At the PET-OMat-S (machine-learned potential) level, bcc cobalt shows an energy relative to the Pm-3n phase of 1.97 meV/atom.

At the HSE06 level, Ta in Im-3m (remark: doubtful: it includes the strain energy of another functional's geometry) shows an energy relative to the Pm-3n phase of 12.97 meV/atom.

At the RPA@r²SCAN level, W in Im-3m shows an energy relative to the Pm-3n phase of -131.7 meV/atom.